We ran r²SCAN on Pd2AuZn4 (I4/mmm) and found that its reflectance at 450 nm is 52 %, its reflectance at 550 nm is 76 %, its reflectance at 633 nm is 81 % and its reflectance at 650 nm is 81 %. We ran r²SCAN on InHf$_{4}$C$_{2}$As (P$\bar{6}$m2, no. 187) and found that its shortest Hf–C bond length is 2.29 angstrom, its shortest Hf–As bond length is 2.72 angstrom and its shortest Hf–In bond length is 3.13 angstrom. When Bi$_{2}$Ga$_{3}$In$_{2}$ (C2/m, no. 12) is calculated with r²SCAN+rVV10, the zz component of the In electric-field-gradient tensor in its principal axis system is -5.03 ×10²¹ V/m², the EFG asymmetry (In) is 0.88, the In NQCC (absolute value) is 93.9 MHz, the position of the highest-frequency peak in the indium NQR spectrum is 14.6 MHz, the zz component of the Bi electric-field-gradient tensor in its principal axis system is -18.2 ×10²¹ V/m² and the EFG asymmetry (Bi) is 0.61. When Zn$_{4}$OF$_{6}$ (P6$_{3}$mc, no. 186) is calculated with r²SCAN, the shortest Zn–O bond length is 1.86 angstrom and the shortest Zn–F bond length is 1.98 angstrom. We ran r²SCAN+rVV10 on SnCa$_{2}$SrN (P4/mmm, no. 123) and found that its zz component of the Sr electric-field-gradient tensor in its principal axis system is -14.0 ×10²¹ V/m², its EFG asymmetry (Sr) is 0.00, its Sr NQCC (absolute value) is 104 MHz, its position of the highest-frequency peak in the strontium NQR spectrum is 17.3 MHz, its zz component of the Ca electric-field-gradient tensor in its principal axis system is -8.92 ×10²¹ V/m² and its EFG asymmetry (Ca) is 0.05. We ran r²SCAN on InAu$_{4}$Ba$_{5}$ (P4/mmm, no. 123) and found that its L* is 73, its redness (a*) is -1, its b* value is 8 and its C* is 8. We ran r²SCAN on Ga$_{2}$RhCa$_{3}$ (Pnma, no. 62) and found that its worst-axis resistivity scaling figure of merit ρ$_{0}$ × λ is 58.8 ×10⁻¹⁶ Ω m². We ran r²SCAN on Ga$_{3}$Co$_{8}$Fe$_{4}$Ge (R$\bar{3}$m, no. 166) and found that its Fe 3d projected DOS at the Fermi level (states/eV per Fe atom) is 0.11, its Co 3d projected DOS at the Fermi level (states/eV per Co atom) is 0.28, its Ga 4s projected DOS at the Fermi level (states/eV per Ga atom) is 0.032, its Ga 4p projected DOS at the Fermi level (states/eV per Ga atom) is 0.20, its Ge 4s projected DOS at the Fermi level (states/eV per Ge atom) is 0.032 and its Ge 4p projected DOS at the Fermi level (states/eV per Ge atom) is 0.20. When SnGa$_{3}$Ti$_{12}$ (Pmmm, no. 47) is calculated with r²SCAN, the largest local spin moment inside an integration sphere is 0.69 μ_B. When C$_{10}$H$_{10}$Cl$_{4}$CuN$_{2}$S (P$\bar{1}$, no. 2) is calculated with HSE, the calculated minimum direct energy gap is 2.98 eV. We ran r²SCAN on IrMg$_{3}$Y$_{4}$ (P4/mmm, no. 123) and found that its magnetization M is 0.07 μB/atom. When Bi$_{2}$ZnSr$_{2}$ (Cmc2$_{1}$, no. 36) is calculated with r²SCAN+rVV10, the bulk modulus is 33 GPa. When Gd$_{3}$NCl$_{6}$ (P$\bar{1}$, no. 2) is calculated with r²SCAN, the stiffness coefficient c$_{24}$ is 5.2 GPa, the stiffness coefficient c$_{25}$ is -1.9 GPa, the stiffness coefficient c$_{26}$ is 5.8 GPa, the stiffness coefficient c$_{34}$ is 2.8 GPa, the stiffness coefficient c$_{35}$ is 2.4 GPa and the stiffness coefficient c$_{36}$ is 1.2 GPa. When Sc$_{2}$YSe$_{4}$ (P2/m, no. 10) is calculated with r²SCAN, the shortest Sc–Se bond length is 2.68 angstrom and the shortest Y–Se bond length is 2.81 angstrom. When LaPdCu (C2/m) is calculated with r²SCAN, the mean La Bader volume is 21.9 Å3, the mean Pd Bader volume is 23.4 Å3 and the mean Cu Bader volume is 17.6 Å3. When SnSc$_{4}$GeC (Cmcm, no. 63) is calculated with r²SCAN, the density of states at the Fermi level with spin-orbit coupling is 0.07 per eV per atom.